Task: estimate the r²SCAN ΔSCF on HSE06 geometries result for a Si atom (bonded to 1 O at 1.61 Å, 1 Cl at 2.26 Å and 2 Si at 2.39 to 2.40 Å; bonded to the added Cl; 1.5 Å into the Si from the interface) at a regular Si-Si bond with added Cl (charge +1; 1.5 Å into the Si from the interface) in a stack of SiO$_2$-covered Si(001) (model #2) (remark: atoms' shifts narrowly missed their lab check; one small model of the interface; the named bond stays whole, and another breaks; the frozen core made Si's shifts 12% too large in test molecules).
Answer: Si 2p BE shift (zero at the mean line inside defect-free Si) 2.46 eV

Task: estimate the PBEsol ΔSCF on HSE06 geometries result for a Si atom (bonded to 2 Si at 2.35 to 2.38 Å and 1 Ge at 2.39 Å; 2.1 Å from the defect's centre; 4.8 Å into the Si0.75Ge0.25 from the interface) at a Si vacancy (charge -2; 4.5 Å into the Si0.75Ge0.25 from the interface) in a stack of SiO$_2$ on (110)-oriented Si$_{0.75}$Ge$_{0.25}$ strained to match the silicon lattice (remark: atoms' shifts narrowly missed their lab check; one small model of the interface; the frozen core made Si's shifts 12% too large in test molecules).
Answer: shift in the silicon 2p core-electron binding energy from its mean inside the pristine Si$_{0.75}$Ge$_{0.25}$ -0.95 eV, initial-state component of the Si 2p binding-energy shift, referenced to the average peak position inside the pristine Si$_{0.75}$Ge$_{0.25}$ -0.72 eV and final-state contribution to the Si 2p binding-energy shift relative to the mean line inside defect-free Si$_{0.75}$Ge$_{0.25}$ -0.23 eV